{"compound": "monoclinic HfO2", "system": "Sc–Nb defect pair (Sc_{Hf}–Nb_{Hf}), charge +1, spin 1/2, about C1 symmetry", "method": "r2SCAN on HSE06 geometries", "N↑ − N↓ summed over all Hf atoms [electrons]": -0.04, "N↑ − N↓ summed over all Nb atoms [electrons]": 0.00, "N↑ − N↓ summed over all O atoms [electrons]": 1.05, "N↑ − N↓ summed over all Sc atoms [electrons]": -0.01}